Simulation summary

At the r2SCAN meta-GGA level, Si: the Si(001) surface with 1 Br, 1 P and 1 Si added, structure 528bdc shows an energy referenced to the starting point of -0.36 eV.
According to PBEsol, HfO2: polar orthorhombic HfO2 with 1 N and 3 H added, and 1 O removed, in charge state −1, structure dd8f58 has an energy referenced to the starting point of -0.38 eV.
According to PBEsol, SiO2: α-quartz with 2 C and 1 N added, and 2 O removed, in charge state +1, structure fcc579 has an energy referenced to the starting point of -5.91 eV.
According to r2SCAN meta-GGA, GaN: GaN with 2 N and 2 H added, in charge state +2, structure 8e333e has an energy referenced to the starting point of -0.63 eV.
According to PBEsol, Al2O3: α-Al2O3 with 1 Hf added, and 1 Al and 2 O removed, in charge state +1, structure 4fbc76 has an energy referenced to the starting point of 0.00 eV.
At the r2SCAN meta-GGA level, SiC: 4H-SiC with 3 Si added and 2 C removed, structure bea9c8 shows an energy referenced to the starting point of -2.06 eV.
At the PBEsol level, AlN: AlN with 5 N added, in charge state +2, structure 1b7bd0 shows an energy referenced to the starting point of 1.26 eV.
According to PBEsol, GaAs: GaAs with 1 B and 2 H added, and 1 Ga removed, in charge state −2, structure 8bfb3e has an energy referenced to the starting point of 0.61 eV.
According to r2SCAN meta-GGA, Ge: germanium with 1 B, 1 C and 1 H added, and 2 Ge removed, structure 87a37b has an energy referenced to the starting point of -0.47 eV.
At the PBEsol level, InP: InP with 2 C and 2 O added, and 1 In and 1 P removed, in charge state −2, structure 3e066d shows an energy referenced to the starting point of -1.72 eV.
At the r2SCAN meta-GGA level, the Ru(0001) surface with 2 added C and 2 added O (configuration 444731) shows an energy referenced to the starting point of -0.91 eV.
According to PBEsol, MoS2: monolayer MoS2 with 1 Mo and 2 S removed, structure ac20b6 has an energy referenced to the starting point of -0.85 eV.